Calculated properties

Crystal  Space group  System  Method  Remark  Result
cuspidine-type Pr4Ga2O9  -  substitutional Mg on the Pr site (Mg_Pr), 4e site (0.17, 0.62, 0.57)  r2SCAN with HSE06 band edges  -  N_unpaired (excluding 4f, q = +2) 1; N_unpaired (excluding 4f, q = +1) 0.00; N_unpaired (excluding 4f, q = -1) 0.00
YPdSi2(210) surface  Pnma  Pd termination above Si  r2SCAN  -  surface energy 1.14 J/m²
K3Ta2S11(001) surface  C2/c  KS (out of KS2) termination above S (out of KS2), K, 2 S, KS, Ta2S2, 2 S, 4 S, 2 S, Ta2S2, KS, 2 S, K, KS2, KS2 and K, from the bulk band edges  r2SCAN+rVV10  -  ionisation energy 4.97 eV
half-Heusler YPtSb(311) surface  -  a half layer of Y termination above Pt, from the bulk band edges  HSE06  -  ionisation energy 3.43 eV
InGaZnO4  P2/m  complex of substitutional W on the In site and substitutional F on the O site (W_In–F_O), chemically ordered alloy  HSE06  -  charge-state transition level (+3/+2) referenced to the VBM 2.43 eV; charge-state transition level (+3/+2) under the CBM 0.56 eV
CuC2N3  Cmcm  substitutional Zn on the Cu site (Zn_Cu)  r2SCAN+rVV10 with HSE06 band edges  -  number of unpaired electrons in the +1 charge state 0.00; number of unpaired electrons in the 0 charge state 1; number of unpaired electrons in the -1 charge state 0.00
ZnSe  -  H migration by the interstitial mechanism, zinc-blende, charge +1  RPA+ on r2SCAN's orbitals  this method missed its lab check  E_m (3D) 0.60 eV
4H-SiC  -  Cr interstitial (Cr_i)  DD-RSH-CAM  -  charge-state transition level (+3/+2) referenced to the VBM 0.88 eV; charge-state transition level (+3/+2) under the CBM 2.48 eV; charge-state transition level (+2/+1) referenced to the VBM 1.56 eV; charge-state transition level (+2/+1) under the CBM 1.79 eV; charge-state transition level (+1/0) under the CBM 0.47 eV
Sc3Pt2Au(001) surface  P4/mmm  Au termination above Sc and, on the other side, Sc termination above Pt, Sc and Pt  r2SCAN  -  mean surface excess energy per unit area 1.50 J/m²; mean tensile surface stress averaged over in-plane directions 1.1 N/m
AgCuAl2O4  P-6m2  Al on the Cu site (Al_Cu)  r2SCAN with HSE06 band edges  further charges may be stable  zero-phonon line energy E_ZPL for capture of an electron by the defect with charge +2 1.26 eV; structural relaxation energy after a defect of charge +2 captures an electron 0.28 eV; ⟨ħω⟩ (e⁻ capture, initial q = +2) 79 meV; lower limit on the Huang–Rhys factor for electron capture by a center of charge +2 3.6; classical energy barrier to non-radiative electron capture by the defect in charge state +2 0.84 eV; luminescence band maximum for radiative capture of an electron by the defect with charge +2 0.97 eV
MgSn2O3  Pnma  interstitial Mg, in the growth that favours it most  r2SCAN with HSE06 band edges  further charges may be stable  formation energy in the +2 charge state with the Fermi level at the valence band maximum 2.25 eV; formation energy in the 0 charge state with the Fermi level at the valence band maximum 4.35 eV
ZnO  -  complex of substitutional F on the O site and substitutional Al on the Zn site (F_O–Al_Zn)  r2SCAN  -  binding energy (energy cost of separating the pair) for (Al_Zn-F_O)^{••} from Al_Zn^{•} + F_O^{•} -0.78 eV
BiAsS3  Pnma  -  r2SCAN+rVV10  -  formation energy -0.26 eV atom⁻¹
Ti3N  P6322  (0001) surface, ending in N over 3 Ti and, on the other side, ending in 3 Ti over N  r2SCAN  -  mean surface excess energy per unit area 2.75 J/m²; mean tensile surface stress averaged over in-plane directions 1.1 N/m
D023 MnPd3(114) surface  -  MnPd3 termination above MnPd3  r2SCAN  -  mean in-plane tensile surface stress 1.7 N/m
GaAlN2  I-42d  Al and Ga on each other's sites, charge: 0  r2SCAN  -  swap energy ΔE_swap for two nearby atoms 0.03 eV
InSbS4(101) surface  Imma  a half layer of Sb termination above 3 S, from the bulk band edges  r2SCAN  -  conduction band minimum below the vacuum level 5.54 eV
β-Ga2O3  C2/m  S on O's site next to interstitial Li  HSE06  -  binding energy (energy cost of separating the pair) for Fermi level in the middle of the gap 0.03 eV; binding energy (energy cost of separating the pair) for Fermi level at the conduction band minimum 0.03 eV; binding energy (energy cost of separating the pair) for neutral defects 0.03 eV
cubic Sc2O3  Ia-3  complex of substitutional N on the O site and substitutional Mg on the Sc site (N_O–Mg_Sc)  PBE0  -  binding energy (energy cost of separating the pair) for (Mg_Sc-N_O)^{•••} from Mg_Sc′ + N_O^{••••} 1.63 eV; binding energy (energy cost of separating the pair) for (Mg_Sc-N_O)^{••} from Mg_Sc′ + N_O^{•••} 1.85 eV; binding energy (energy cost of separating the pair) for (Mg_Sc-N_O)^{•} from Mg_Sc′ + N_O^{••} 0.83 eV; binding energy (energy cost of separating the pair) for (Mg_Sc-N_O)^{×} from Mg_Sc′ + N_O^{•} 0.48 eV; binding energy (energy cost of separating the pair) for (Mg_Sc-N_O)′ from Mg_Sc′ + N_O^{×} 0.08 eV; binding energy (energy cost of separating the pair) for (Mg_Sc-N_O)′′ from Mg_Sc′ + N_O′ -0.57 eV
YCu4In(110) surface  F-43m  a half layer of Cu termination above YCu2In  r2SCAN  -  surface energy 1.56 J/m²
CeOs2B2  Fddd  migration of the B vacancy, path: the easiest  r2SCAN on a learned potential's paths  -  migration energy 3.30 eV
alpha-YSF  P4/nmm  Y vacancy  r2SCAN with HSE06 band edges  further charges may be stable  charge-state transition level (+1/-1) referenced to the VBM 1.01 eV; charge-state transition level (+1/-1) under the CBM 1.27 eV; charge-state transition level (-1/-2) referenced to the VBM 1.10 eV; charge-state transition level (-1/-2) under the CBM 1.18 eV; charge-state transition level (-2/-3) referenced to the VBM 1.18 eV; charge-state transition level (-2/-3) under the CBM 1.10 eV
B1 YN(100) surface  -  YN termination above YN  r2SCAN  -  surface energy 1.13 J/m²
NiPdO3(01-12) surface  R-3  2 O termination above Ni  r2SCAN+U  -  site-projected magnetic moment of the outermost Ni atoms 1.59 μ_B